orthorhombic AlLiSiS$_{4}$ (space group Pnma); HSE; calculated VBM–CBM gap 2.9 eV
rhombohedral Ag$_{3}$YTe$_{3}$ (space group R3m); r2SCAN+rVV10; mass density 6.60 g/cc; formation energy with respect to competing phases 58 meV atom⁻¹; energy of cohesion 3.63 eV atom⁻¹
LaSn6Ru3IrTe6 (space group R-3); DD-RSH-CAM with spin-orbit coupling; calculated VBM–CBM gap 0.4 eV
Li3Ti3Ta2Co5Ge5 (space group C2); r2SCAN's bands fitted to HSE06's (with spin-orbit coupling); signed HSE06+SOC energy gap of the underlying bands (negative = overlap) 1.67 eV